[GFN1-xTB (tight binding)] orthorhombic Ga2AlAs3 in Imm2, no. 44, +0.8% uniaxial strain along [010]: energy difference ΔE with respect to the unstrained lattice = 0.352 meV atom⁻¹, σ (uniaxial, tension positive) = 0.598 GPa